Calculated properties

Calculations on Al(CH3)Cl2* → Al(CH3)Cl* + Cl* on Mo(321) with harmonic transition-state theory on r2SCAN+rVV10//rev-vdW-DF2 (remark: the same calculation in rev-vdW-DF2 missed its lab check on barriers; the saddle is mainly another motion than the bond's breaking; further bonds break past the saddle) yield a log10 of the forward rate constant in s⁻¹ at 200 °C of 12.4, a log10 of the forward rate constant in s⁻¹ at 300 °C of 12.5, a log10 of the forward rate constant in s⁻¹ at 400 °C of 12.5, a log10 of the reverse rate coefficient in s⁻¹ per surface site at 300 °C, for unit coverages of the reacting species of 6.4 and a log10 of the reactive sticking coefficient at 300 °C of 0.0. Calculations on CH3C(O)CHC(O)O* → CH3C(O)CHCO* + O* on Cu(111) with harmonic transition-state theory on RPBE//rev-vdW-DF2 yield a log10 of the forward rate constant in s⁻¹ at 200 °C of 4.8, a log10 of the forward rate constant in s⁻¹ at 300 °C of 6.4, a log10 of the forward rate constant in s⁻¹ at 400 °C of 7.5 and a log10 of the reverse rate coefficient in s⁻¹ per surface site at 300 °C, for unit coverages of the reacting species of 12.6. Calculations on the surface reaction CCHCH2CCCH2CHC* + O* ⟶ CCHCH2CCCHCHC* + OH* on the Ir(211) slab with harmonic transition-state theory on rev-vdW-DF2 (remark: this method missed its lab check on barriers) yield a log10(kf/s⁻¹) at 200 °C, per site at unit coverages of 2.5, a log10(kf/s⁻¹) at 300 °C, per site at unit coverages of 4.3, a log10(kf/s⁻¹) at 400 °C, per site at unit coverages of 5.6 and a log10 of the reverse rate coefficient in s⁻¹ per surface site at 300 °C, for unit coverages of the reacting species of 0.2. With harmonic transition-state theory on optB88-vdW//rev-vdW-DF2, we obtain for W(CH3)2* → W(CH2)(CH3)* + H* on W(110) (remark: the same calculation in rev-vdW-DF2 missed its lab check on barriers) a log10 of the forward rate constant in s⁻¹ at 200 °C of 9.7, a log10 of the forward rate constant in s⁻¹ at 300 °C of 10.3, a log10 of the forward rate constant in s⁻¹ at 400 °C of 10.8 and a log10 of the reverse rate coefficient in s⁻¹ per surface site at 300 °C, for unit coverages of the reacting species of 8.6. Calculations on CH3CH2CH* → CH3CH2C* + H* on Ru(10-11) with harmonic transition-state theory on RPBE//rev-vdW-DF2 yield a log10 of the forward rate constant in s⁻¹ at 200 °C of 10.9, a log10 of the forward rate constant in s⁻¹ at 300 °C of 11.3, a log10 of the forward rate constant in s⁻¹ at 400 °C of 11.6 and a log10 of the reverse rate coefficient in s⁻¹ per surface site at 300 °C, for unit coverages of the reacting species of 4.2. Calculations on the reaction SiCl3I* → SiCl3* + I* on Si-terminated C54-TiSi2(111) with harmonic transition-state theory on optB88-vdW//rev-vdW-DF2 (remark: the same calculation in rev-vdW-DF2 missed its lab check on barriers) yield a log10 of the forward rate constant in s⁻¹ at 200 °C of 9.8, a log10 of the forward rate constant in s⁻¹ at 300 °C of 10.3, a log10 of the forward rate constant in s⁻¹ at 400 °C of 10.6, a log10 of the reverse rate coefficient in s⁻¹ per surface site at 300 °C, for unit coverages of the reacting species of 0.8 and a log10 of the reactive sticking coefficient at 300 °C of -1.8. Calculations on the Langmuir–Hinshelwood step cyclo[C(CCHO)CCHCHCH](a) + O(a) → cyclo[C(CCO)CCHCHCH](a) + OH(a) over Rh(211) with harmonic transition-state theory on optB88-vdW//rev-vdW-DF2 (remark: the same calculation in rev-vdW-DF2 missed its lab check on barriers) yield a log10(kf/s⁻¹) at 200 °C, per site at unit coverages of 0.4, a log10(kf/s⁻¹) at 300 °C, per site at unit coverages of 2.7, a log10(kf/s⁻¹) at 400 °C, per site at unit coverages of 4.3 and a log10 of the reverse rate coefficient in s⁻¹ per surface site at 300 °C, for unit coverages of the reacting species of 0.2. Calculations on the reaction CNH* → NH* + C* on Al-terminated γ-TiAl(110) with harmonic transition-state theory on optB88-vdW//rev-vdW-DF2 (remark: the same calculation in rev-vdW-DF2 missed its lab check on barriers) yield a log10 of the forward rate constant in s⁻¹ at 200 °C of 6.9, a log10 of the forward rate constant in s⁻¹ at 300 °C of 8.0, a log10 of the forward rate constant in s⁻¹ at 400 °C of 8.7 and a log10 of the reverse rate coefficient in s⁻¹ per surface site at 300 °C, for unit coverages of the reacting species of -1.8.